Computed values

We ran ωB97M-V//r2SCAN+rVV10 on the reaction Ru(CO)3(tmm·H)* + H2 → RuH(CO)3(tmm·H)* + H* (with that H on an atom that held the fragment, and then RuC7H8O3 leaves to the gas) on amorphous Ta2O5 (4.7 OH per nm²) with Ru(tmm)(CO)3 chemisorbed as O-Ru(CO)3(tmm·H)* via H transfer from O-H* to the tmm ligand (cell footprint 1.27 nm²) (remark: not checked against measurements; one patch of a glass that a learned potential made; the slab has a lower form) and found that its activation energy Ea referenced to the adsorbed state is 1.11 eV, its transition-state energy referenced to the reactants at infinite separation is 0.73 eV, its E(adsorbed products) − E(separated reactants) is -0.94 eV, its energy of the separated products relative to the separated reactants is 0.20 eV and its gaseous product desorption energy is 1.15 eV.
We ran r2SCAN+rVV10 on the etch step (*Si)2(*SiH)Si(NH2) + H2O(g) + H2O(g) → (*Si)(*SiH)Si(NH2)(OH) + *SiH + H2O(g) (H2O breaking the Si-Si back bond, with a second H2O as the proton's relay) on Si(100)-(2×1) fully covered by NH2–Si–Si–H dimers, all oriented the same way within the row (computational cell spanning 1.18 nm² in the surface plane) (remark: this method missed its lab check on barriers) and found that its forward barrier from the adsorbed state is 1.84 eV, its ΔE‡ measured from the separated reactants is 0.66 eV and its reverse activation energy relative to the adsorbed products is 1.56 eV.
When the reaction Cl* + H* → HCl(g) (recombinative desorption) at the two atoms of one dimer (Ge-Cl and Ge-H) on otherwise H-terminated Si(001)-(2×1) (cell cross-section 2.36 nm² parallel to the surface) is calculated with ωB97M-V//r2SCAN+rVV10 (remark: r2SCAN+rVV10 missed its lab check on barriers; no saddle was found), the activation energy is 2.30 eV.
When the reaction Si-Si + HF → Si-F + H-Si of one molecule with one Si-Si bond in a-Si:H with C_H = 10 at.% (simulation cell: H12Si108) (at the bond site of the lowest-energy saddle point identified) is calculated with r2SCAN on r2SCAN+rVV10 geometries (remark: barely checked against measurements; a learned potential made the glass; probably about 0.2 eV too low, to judge by coupled cluster on molecules), the ΔE‡ relative to the molecule's lowest minimum beside the bond is 0.29 eV.
We ran ωB97M-V//r2SCAN+rVV10 on the etch step (*O)2Si(OH)2 + H2O(g) → (*O)Si(OH)3 + *OH (H2O breaking the Si-O back bond) on amorphous SiO2 with 4.1 OH per nm² (at a site where one Si atom starts bonded to O at 1.60, O at 1.63, O at 1.64, O at 1.64 Å, 1.45 nm² cell) (remark: r2SCAN+rVV10 missed its lab check on barriers; a higher saddle may lie on the way; one patch of a glass that a learned potential made; one site of one small amorphous model; the surface is metastable, as it has a lower form) and found that its activation energy Ea, referenced to the adsorbed state is 1.34 eV and its energy of the TS referenced to the separated reactants is 0.76 eV.
When the reaction Si2H6(g) → SiH3* + SiH3* (dissociative adsorption) at the two atoms of one dimer (bare Si and bare Si) on H-covered silicon (001) surface with 2×1 periodicity, apart from the reaction site, containing one Sb atom in the nearest like top-layer site not bonded to the reaction site (Sb site unoccupied by H, 2.36 nm² periodic cell) is calculated with rev-vdW-DF2//r2SCAN+rVV10 (remark: r2SCAN+rVV10 missed its lab check on barriers), the Ea (relative to the adsorbed state) is 0.52 eV, the apparent barrier referenced to separated reactants is 0.07 eV, the activation energy for the back reaction is 2.58 eV and the overall reaction barrier, maximum energy rise from any state to a subsequent state is 0.52 eV.
We ran RPBE//r2SCAN+rVV10 on the etch step (*C)3CH + H2O(g) → (*C)3C(OH) + H2(g) (H2O replacing H) on diamond(111), with one H on each top C atom (simulation cell with a 0.88 nm² cross-section parallel to the surface) (remark: r2SCAN+rVV10 missed its lab check on barriers) and found that its activation energy Ea, referenced to the adsorbed state is 4.03 eV, its energy of the TS referenced to the separated reactants is 4.07 eV, its reverse activation energy from the adsorbed products is 2.89 eV and its overall barrier including desorption (largest rise from any state to a later one) is 4.07 eV.
When the etch step *La + *OH + HBr(g) → *La-Br + H2O(g) (HBr turning OH into H2O) on hydroxylated hexagonal La2O3(0001), with 10.0 OH per nm² (simulation cell with a 1.20 nm² cross-section parallel to the surface) is calculated with rev-vdW-DF2//r2SCAN+rVV10 (remark: not checked against measurements; a higher saddle may lie on the way; a lower path may exist; the saddle covers only a later part of the step; the saddle may be that of another motion; the surface has many forms, and lower ones may exist; the surface is metastable, as it has a lower form), the forward activation energy, relative to the initial state (IS) is 0.70 eV and the energy of the TS referenced to the separated reactants is -1.37 eV.
When the reaction C2H4(g) → C2H4* (addition to dangling bonds; one C atom bonds to the bare site) at a bare Si atom at a step's edge on otherwise H-terminated 4H-SiC(000-1) with bilayer steps (H on an adjacent Si, 2.62 nm² surface cell) is calculated with r2SCAN+rVV10 (remark: this method missed its lab check on barriers; no saddle was found), the activation energy relative to the initial point of the path is 0.00 eV.
When the etch step *TiF2 + HF(g) → *TiF2-F + H (on 1 F) (HF splitting its H-F bond) on fluorinated anatase TiO2(101), with 5.2 terminal F and 5.2 bridging F per nm² (computational cell spanning 1.16 nm² in the surface plane) is calculated with rev-vdW-DF2//r2SCAN+rVV10 (remark: not checked against measurements), the forward barrier from the adsorbed state is 0.74 eV and the ΔE‡ measured from the separated reactants is 0.54 eV.
We ran RPBE//r2SCAN+rVV10 on the etch step NF3(g) → F (on 1 W) + NF2 (on 1 W) (NF3 breaking its N-F bond) on W(110) at zero adsorbate coverage (simulation cell with a 1.13 nm² cross-section parallel to the surface) (remark: not checked against measurements) and found that its activation energy Ea, referenced to the adsorbed state is 0.02 eV, its energy of the TS referenced to the separated reactants is 0.25 eV, its energy barrier for the back reaction is 3.49 eV and its overall activation energy, taken as the largest climb from any state to a later one is 0.25 eV.
When the reaction SiH2Cl2(g) → SiH2Cl* + Cl* (dissociative adsorption) at the two atoms of one dimer (bare Si and bare Si) on otherwise hydrogen-terminated silicon (001)-(2×1) with one phosphorus atom just below the adsorption site (cell cross-section 2.36 nm² parallel to the surface) is calculated with r2SCAN+rVV10 (remark: this method missed its lab check on barriers; a lower path may exist), the Ea (relative to the adsorbed state) is 0.21 eV, the apparent barrier referenced to separated reactants is -0.11 eV, the ΔE‡_rev (referenced to an intermediate) is 1.38 eV and the overall reaction barrier, maximum energy rise from any state to a subsequent state is 0.21 eV.
We ran optB88-vdW//r2SCAN+rVV10 on the reaction C3H9Si* + H2O → C3H10OSi + H* at a full inhibitor layer of (dimethylamino)trimethylsilane (bound by SiMe3(NMe2) + H* → SiC3H9* + C2H7N; 3.0 per nm²) on hydroxylated m-ZrO2(-111) slab carrying 4.5 bridging OH per nm² (cell footprint 1.33 nm²) (remark: r2SCAN+rVV10 missed its lab check on layers' densities and losses; a lower path may exist) and found that its activation energy Ea referenced to the adsorbed state is 1.16 eV and its transition-state energy referenced to the reactants at infinite separation is 0.40 eV.
When the reaction O-H* + SiMe3(NMe2) → O-SiMe3* + HNMe2 (SiMe3(NMe2) = (dimethylamino)trimethylsilane) on OH-terminated disordered RuO2 layer on Ru(0001) at 3.8 OH/nm², modelling native ruthenium oxide (cell footprint 1.57 nm²) is calculated with r2SCAN+rVV10 (remark: this method missed its lab check on barriers; a structure isn't fully relaxed; includes a change of the surface's moments; includes a rearrangement of the surface; its electronic state is in doubt; one patch of a glass that a learned potential made; other bonds change too), the activation energy Ea referenced to the adsorbed state is 0.94 eV.
When the reaction SiMe2Cl2 → SiMe2Cl* + Cl* (SiMe2Cl2 = dichlorodimethylsilane) on amorphous Al2O3 with 7.2 OH/nm² (cell footprint 1.11 nm²) is calculated with rev-vdW-DF2//r2SCAN+rVV10 (remark: r2SCAN+rVV10 missed its lab check on barriers; a lower path may exist; one patch of a glass that a learned potential made; the slab has a lower form), the activation energy Ea referenced to the adsorbed state is 1.17 eV and the transition-state energy referenced to the reactants at infinite separation is 0.36 eV.
When the ligand transfer O* + NbF5 → O-NbF4* + F*, which hands F to a top Cu atom (originally bonded to 1 O) on clean Cu2O(111) surface (simulation cell with a 1.24 nm² cross-section parallel to the surface) is calculated with RPBE//r2SCAN+rVV10 (remark: not checked against measurements; a higher saddle may lie on the way; a ligand has nearly transferred in the adsorbed state; a lower path may exist; a spin crossing wasn't calculated; a surface atom is also pulled from its site; an electron probably moves on adsorption; its electronic state is in doubt; much of the barrier may be the way back from a partly reacted state; other bonds change too; the surface has already gained unpaired spins), the activation energy Ea, referenced to the adsorbed state is 0.67 eV.
When the etch step *Ti + *OH + HCl(g) → *Ti-Cl + H2O(g) (HCl turning OH into H2O, with its Cl going to Ti; once the site has reacted with 1 HCl) on bare tetragonal SrTiO3(001), TiO2-ended (1.21 nm² cell) is calculated with ωB97M-V//r2SCAN+rVV10 (remark: not checked against measurements; a barrierless path may exist; the barrier may be largely the molecule's release from another site), the activation energy Ea, referenced to the adsorbed state is 0.38 eV, the energy of the TS referenced to the separated reactants is -0.40 eV and the reverse activation energy from the adsorbed products is 0.56 eV.
When the reaction [CH2O3S]H* + RuO4 → [CH2O3S]ORuO2(OH)* at a full inhibitor layer of methanesulfonic acid (bound by MeSO3H → CH3SO3* + ½ H2; 5.4 per nm²) on bare (111) face of copper (cell footprint 1.48 nm²) is calculated with rev-vdW-DF2//r2SCAN+rVV10 (remark: not checked against measurements; an unconfirmed saddle; the adsorbed precursor is ionized, so this holds only at about one per cell; the reference layer relaxed to a lower form), the activation energy Ea referenced to the adsorbed state is 1.49 eV.
We ran r2SCAN+rVV10 on the reaction SiH4 → SiH3* + H* (dissociative adsorption) on Ir(111) surface, no adsorbates or surface termination groups (cell cross-section 1.02 nm² parallel to the surface) (remark: this method missed its lab check on barriers; no saddle was found) and found that its activation energy relative to the initial point of the path is 0.00 eV.
When the reaction MoF6 → MoF5* + F* (with one of the surface's O pulled off it and onto the Mo in the product's settled form) on amorphous HfO2 with 6.7 OH per nm² (1.19 nm² cell) is calculated with rev-vdW-DF2//r2SCAN+rVV10 (remark: r2SCAN+rVV10 missed its lab check on barriers; a higher saddle may lie on the way; includes a rearrangement of the surface; one patch of a glass that a learned potential made; other bonds change too), the activation energy Ea referenced to the adsorbed state is 0.50 eV.
We ran rev-vdW-DF2//r2SCAN+rVV10 on the reaction Ru(dmbd)(CO)2* + H2 → RuH(CO)2(dmbd·H)* on amorphous Si3N4 with 4.3 NH2 and 4.3 NH per nm², carrying the product of Ru(dmbd)(CO)3 → Ru(dmbd)(CO)2* + CO (cell footprint 1.16 nm²) (remark: not checked against measurements; a higher saddle may lie on the way; its edge-sharing tetrahedra may be unusually reactive; one patch of a glass that a learned potential made; the slab has a lower form) and found that its activation energy Ea referenced to the adsorbed state is 1.02 eV and its transition-state energy referenced to the reactants at infinite separation is 0.94 eV.
When the reaction AsH2C(CH3)3(g) → AsHC(CH3)3* + H* (dissociative adsorption) at two bonded surface atoms (bare Ge and bare Ge) on otherwise H-saturated Ge(110) (cell cross-section 1.36 nm² parallel to the surface) is calculated with HSE06-D3(BJ)//r2SCAN+rVV10 (remark: r2SCAN+rVV10 missed its lab check on barriers), the Ea (relative to the adsorbed state) is 0.84 eV, the apparent barrier referenced to separated reactants is -0.47 eV and the activation energy for the back reaction is 1.32 eV.
We ran rev-vdW-DF2//r2SCAN+rVV10 on the reaction [C5H7O2]* + Hf(NMe2)4 → NMe2* + [C5H7O2]Hf(NMe2)3* (Hf(NMe2)4 = tetrakis(dimethylamido)hafnium) at a full inhibitor layer of acetylacetone (enol) (bound by Hacac → C5H7O2* + ½ H2; 3.4 per nm²) on bare TiN(100) (1.78 nm² cell) (remark: not checked against measurements; from a constrained structure, not a true saddle; its electronic state is in doubt) and found that its activation energy Ea referenced to the adsorbed state is 3.87 eV.
When the reaction O-H* + HfCl4 → O-HfCl3* + HCl on amorphous InGaZnO4 with 6.9 OH/nm² (cell footprint 1.16 nm²) is calculated with optB88-vdW//r2SCAN+rVV10 (remark: r2SCAN+rVV10 missed its lab check on barriers; includes a rearrangement of the surface; one patch of a glass that a learned potential made; the adsorbed molecule has a nearly broken bond; the slab has a lower form), the activation energy Ea referenced to the adsorbed state is 1.42 eV.